Compound  Symmetry  System  Method  Remark  Binding energy of the complex (positive if association is favoured) [eV]
Cu  Fm-3m  H-S pair (interstitial H and S on Cu's site), 108-site supercell, 3.19 Å apart, sharing 3 host neighbours, H beside 6 Cu  r2SCAN  not checked against measurements  0.022